Computed values

Compound & Space group & Functional & Result \\
\hline
Cu₂TiP₂ & P-3m1 & r2SCAN & bulk modulus B_0 139 GPa \\
IrRh₂La & R-3m & r2SCAN & L* value 83; a* 1; CIELAB yellow-blue coordinate b* 3; CIE 1976 a,b chroma 3 \\
Pb₂C₂O₄Br₂ & C2/m & HSE06 & computed minimum direct band gap 3.94 eV; computed E_gap with SO coupling 3.61 eV; computed lowest direct energy gap with spin–orbit effects 3.65 eV \\
Ga₂In₂Mg₃ & P-1 & r2SCAN & volume-normalised absorption cross-section of a small spherical particle in water over 400–700 nm 6.0 μm²/μm³; volume-normalised absorption cross-section of a small spherical particle in water over 700–1350 nm 2.0 μm²/μm³ \\
LiKSeF₆ & P312 & r²SCAN shifted to the HSE06 gap & optical absorption edge at 1 μm⁻¹ (direct transitions only) 5.81 eV; computed absorption onset energy minus bandgap 0.14 eV; optical absorption edge at 10 μm⁻¹ (direct transitions only) 5.93 eV; direct optical absorption coefficient α at λ = 589 nm 0.00 per μm; ideal solar cell efficiency for a 0.5 μm thick absorber with direct absorption only 0.0 % \\
Sn₈NiCa₄ & Pmm2 & r2SCAN & ε′(633 nm) -12; imaginary permittivity ε″ at 633 nm 12 \\
CuC₅NH₅Cl₃ & P-1 & r²SCAN+rVV10 & bulk modulus B_0 25 GPa \\
L12 AlPt₃ & - & r2SCAN & ħω_p 4.77 eV; Fermi velocity v_F (rms) 4.32 ×10⁵ m/s; ρ_0λ product 9.85 ×10⁻¹⁶ Ω m² \\
Hg₄MgS₅ & P3m1 & r²SCAN+rVV10 shifted to the HSE06 gap & computed absorption onset energy minus bandgap 0.01 eV; optical absorption edge at 10 μm⁻¹ (direct transitions only) 2.34 eV; direct optical absorption coefficient α at λ = 589 nm 8.5 per μm; ideal solar cell efficiency for a 0.5 μm thick absorber with direct absorption only 24.1 % \\
Mn₂Ag₅F₁₂ & C2/m & r²SCAN+U & pressure coefficient of the band gap dE_g/dP -17.2 meV/GPa; computed derivative of the band gap with respect to ln V 0.89 eV; computed direct-gap volume deformation potential a_V 1.87 eV; volume scaling exponent of the magnetic moment -0.04; bulk modulus under hydrostatic loading 51.6 GPa \\
MnCsH₃ & P6₃/mmc & r2SCAN & electron band mass 1.00 m₀ \\
SrAlSi & I41md & r2SCAN & avg. Bader charge (Sr) 1.32 e; avg. Bader charge (Al) 1.00 e; avg. Bader charge (Si) -2.32 e \\